{"compound": "Sc3AlIn2N6", "space_group": "C2/m", "method": "mBJ", "remark": "doubtful", "harmonic mean of the directional hole effective masses [m_0]": 0.668}
{"compound": "VAl", "space_group": "P4/mmm", "system": "Ga substituting for Al, 25% Ga", "method": "GGA-PBE", "a-axis length [angstrom]": 2.668, "c [angstrom]": 4.016, "⟨d_NN⟩ (dopant site, 12-fold coordination) [angstrom]": 2.726, "relative change in mean atomic volume [%]": -0.441}